Simulation summary

Task: estimate the GGA-PBEsol result for Pt5Zn3 [Cmmm, No. 65] (under uniaxial strain of +2% in the [001] direction, other dimensions fixed).
Answer: density of states within about 0.2 eV of the Fermi level 0.538 states/eV per atom, energy relative to the unstrained cell 4.711 meV/atom and uniaxial stress, positive in tension 5.467 GPa